| Compound | Symmetry | System | Method | Remark | Result |
|---|---|---|---|---|---|
| cubic SrTiO3 | Pm-3m | Ag on Sr's site | r2SCAN meta-GGA | - | Bader charge of the Ag atom (defect charge +3) 1.19 e; Bader charge of the Ag atom (defect charge +1) 1.14 e; Bader charge of the Ag atom (defect charge -1) 0.69 e |
| cubic Sc2O3 | #206 | Ag_{Sc}, lattice site of multiplicity 8 and Wyckoff letter a, bonded to 6 O, bond lengths averaging 2.12 Å | r2SCAN meta-GGA | this charge state isn't settled | Bader charge of the Ag atom (defect charge 0) 1.21 e |
| ordered Hf0.5Zr0.5O2 | #65 | Ag_{Zr} | r2SCAN meta-GGA | - | Bader charge of the Ag atom (defect charge +1) 1.60 e; Bader charge of the Ag atom (defect charge 0) 1.47 e; Bader charge of the Ag atom (defect charge -1) 1.31 e; Bader charge of the Ag atom (defect charge -2) 1.09 e; Bader charge of the Ag atom (defect charge -3) 0.71 e |
| MgAl2O4 spinel | #227 | Ag_{Mg} | r2SCAN meta-GGA | - | Bader charge of the Ag atom (defect charge +2) 1.21 e; Bader charge of the Ag atom (defect charge 0) 0.95 e; Bader charge of the Ag atom (defect charge -1) 0.58 e |